{"compound": "NiO5Si2", "space_group": "Pbcn", "method": "r2SCAN+U", "density [g/cc]": 3.68, "decomposition energy (negative if stable) [meV atom⁻¹]": 71}
{"compound": "LaO5RuSi", "space_group": "C2/c", "method": "r2SCAN", "density [g/cc]": 5.89, "decomposition energy (negative if stable) [meV atom⁻¹]": 98, "cohesive energy of the solid [eV/atom]": 6.28}